First-principles data

formula & space group & system & functional & result \\
\hline
Cu2HgSiSe2S2 & No. 31 & random alloy & r²SCAN & mean nearest neighbour distances (Cu–Se) 2.43 Å; mean nearest neighbour distances (Cu–S) 2.30 Å; mean nearest neighbour distances (Hg–Se) 2.66 Å; mean nearest neighbour distances (Hg–S) 2.61 Å; mean nearest neighbour distances (Si–Se) 2.29 Å; mean nearest neighbour distances (Si–S) 2.16 Å \\
Gd0.25Y0.75VO3 & No. 62 & random alloy & r²SCAN+U & mean nearest neighbour distances (Gd–O) 2.45 Å; mean nearest neighbour distances (Y–O) 2.43 Å \\
YTi0.5Al0.5O3 & Pnma & random alloy & r²SCAN+U & mean nearest neighbour distances (Ti–O) 2.03 Å; mean nearest neighbour distances (Al–O) 1.93 Å \\
Y0.125Gd0.875TiO3 & No. 62 & random alloy & r²SCAN+U & mean nearest neighbour distances (Y–O) 2.44 Å; mean nearest neighbour distances (Gd–O) 2.47 Å \\